We ran PBEsol on r2SCAN+rVV10 geometries on a free-standing (110) slab of tetragonal (P42/nmc) ZrO2 with 6 cation layers (indexed on a 3.6 × 3.6 × 5.2 Å cell, with 1 HF taken up on each face per 26 Å² cell) (remark: not checked against measurements) and found that its energy of the parent bulk crystal relative to the bulk monoclinic (P21/c) phase is 78.7 meV per cation.
We ran LDA on r2SCAN+rVV10 geometries on a freestanding HfO2 membrane with (111) faces and 5 cation layers, derived from the polar oIII polymorph (Pca2_1) (polar axis c, 1×2 cell, with 1 × (F⁻ added on the positive face and O replaced by F on the negative face) per 90 Å² cell) (remark: not checked against measurements) and found that its energy of the parent bulk crystal relative to the bulk monoclinic (P21/c) phase is 48.6 meV per cation and its vacuum level of the positively polarized surface relative to the negatively polarized surface is -0.65 eV.
When a free-standing (110) slab of tetragonal (P42/nmc) Hf0.5Zr0.5O2 with 6 cation layers (indexed on a 3.6 × 3.6 × 5.2 Å cell, Hf and Zr in alternate planes, with 2 H2O taken up on each face per 26 Å² cell) is calculated with r2SCAN on r2SCAN+rVV10 geometries (remark: not checked against measurements), the energy of the parent bulk crystal relative to the bulk monoclinic (P21/c) phase is 114.1 meV per cation.